First-principles data

crystal  space group  case  theory  remark  result
ScCu8Sn3  P3m1  neutral Cu-on-Sn antisite (Cu(Sn)) (next to 12 Cu, 1 Sc and 3 Sn), periodic cell with 36 atoms  hybrid DFT (HSE06)  -  density of states within about 0.4 eV of the Fermi level 0.260 states/eV per atom
Mo2Ru3Co2  P3m1  -  optB88-vdW  -  density of states within about 0.4 eV of the Fermi level 1.078 states/eV per atom; spin polarisation near the Fermi level -6.41 %; largest spin moment on one atom 1.425 μB
La12Y3In  P4/mmm  neutral In self-interstitial (In(i)), periodic cell with 32 atoms  HISS  -  density of states within about 0.4 eV of the Fermi level 0.968 states/eV per atom
Mo3ReS6Te2  Pmm2  neutral Te self-interstitial (Te(i)), periodic cell with 24 atoms  HSEsol  -  density of states within about 0.4 eV of the Fermi level 0.136 states/eV per atom
Mg2InGa  P4/mmm  neutral In-on-Mg antisite, 32-atom cell  DFT (LDA)  -  density of states within about 0.4 eV of the Fermi level 0.376 states/eV per atom
Sc4MoAl3  I4/mmm  Ti replacing Sc (Ti(Sc)), 12.5% Ti-doped  hybrid DFT (HSE06)  doubtful: the average over energy may be far from the value at the Fermi level itself, and can even change the other way  density of states within about 0.4 eV of the Fermi level 0.332 states/eV per atom
MgLaPt4Al2  R-3m  -  DFT (LDA)  -  density of states within about 0.4 eV of the Fermi level 0.371 states/eV per atom
La5Pd2Al  Fmmm  Zn substituting for Al, 1 in 4  HSE12s  -  density of states within about 0.4 eV of the Fermi level 0.965 states/eV per atom
TiSnSb  Fddd  -  HSE12  -  density of states within about 0.4 eV of the Fermi level 0.363 states/eV per atom
BaGa3Si  I4mm  neutral Ba interstitial, 45-atom cell  DFT-PBEsol  -  density of states within about 0.4 eV of the Fermi level 0.339 states/eV per atom
Sn4SiGe5  Cm  neutral Si-on-Ge antisite (Si(Ge)) (site 5 of 5), periodic cell with 30 atoms  DFT-PBEsol  -  density of states within about 0.4 eV of the Fermi level 0.104 states/eV per atom
RbO8  P4/mmm  neutral H interstitial defect (H(i)), periodic cell with 36 atoms  HSE06+D3(BJ)  -  density of states within about 0.4 eV of the Fermi level 0.355 states/eV per atom